First-principles data

[PBEsol] Bi2Se3 (space group No. 62), (100) face, 5.8 Å thick layer: electron affinity (EA) = 4.52 eV
[HSE06] chalcopyrite CdGeAs2, (110) face, 4.3 Å thick layer: electron affinity (EA) = 4.16 eV
[PBE+D4] Cd2Hg3Se2Te3 (space group Cm), (010) surface, 6.9 Å film: electron affinity (EA) = 3.95 eV
[r2SCAN] Cd2ZnSSe2 (space group No. 119), (100) face, 6.3 Å thick layer: electron affinity (EA) = 3.87 eV
[PBE] HfSe2, sheet: electron affinity (EA) = 4.94 eV
[PBE] LuTaO4 (space group No. 13), (001) face, 7.9 Å thick layer: electron affinity (EA) = 3.15 eV
[PBEsol] Si2N2O (space group No. 36), (010) face, 11.1 Å thick layer: electron affinity (EA) = 3.52 eV
[PBE] MgCd2S3 (space group Imm2), (010) surface, 12.2 Å film: electron affinity (EA) = 4.29 eV
[HSE06@PBE] β-NaS (space group P63/mmc), (11-20) surface, 11.3 Å film: electron affinity (EA) = 2.60 eV
[LDA] CdZn2Se3 (space group No. 156), (11-20) face, 4.0 Å thick layer: electron affinity (EA) = 3.80 eV
[LDA] In3GaTe4 (space group I-42m), (100) surface, 8.2 Å film: electron affinity (EA) = 4.73 eV
[HSE06@PBE] PbPTe3, atomically thin sheet: electron affinity (EA) = 3.80 eV
[PBEsol] wurtzite GaSb, (10-10) face, 3.7 Å thick layer: electron affinity (EA) = 3.78 eV; vs measured: GaSb (zinc blende, F-43m): electron affinity = 4.06 eV
[LDA] In2GaAl2As5 (space group Cm), (010) surface, 8.3 Å film: electron affinity (EA) = 4.13 eV
[HSE06@PBE] WSeTe (space group No. 6), atomically thin sheet, 2 layers thick: electron affinity (EA) = 3.30 eV
[PBE] GeSb2SeTe3 (space group No. 160), atomically thin sheet, 2 layers thick: electron affinity (EA) = 4.63 eV
[HSE06@PBE] ZrSn2S6, atomically thin sheet: electron affinity (EA) = 5.54 eV
[PBE+D3(BJ)] SrZnPF, slab model of the (100) surface, ~8 Å thick, outermost Zn replaced by Cd: electron affinity (EA) = 3.04 eV
[PBE] rutile-type SiO2, (110) face, 9.0 Å thick layer: electron affinity (EA) = 4.16 eV; vs measured: SiO2 (amorphous): electron affinity = 0.9 eV (298 K)
[LDA] ordered Sn0.5Ge0.5S0.25Se0.75 (space group No. 6), atomically thin sheet, 1-layer-thick film (remark: doubtful): electron affinity (EA) = 3.50 eV
[PBE0@PBE] BiSbBr6 (space group R3), sheet, 2 layers: electron affinity (EA) = 3.69 eV
[HSE06@PBE] Ga6Te3Se2S, atomically thin sheet (remark: doubtful): electron affinity (EA) = 3.45 eV
[PBEsol+D3] Sn3SSe5 (space group No. 8), atomically thin sheet, 4 layers thick (remark: doubtful): electron affinity (EA) = 5.07 eV
[r²SCAN+D3(BJ)] ordered In0.5Ga0.5S (space group No. 160), atomically thin sheet, 3 layers thick (remark: doubtful): electron affinity (EA) = 5.03 eV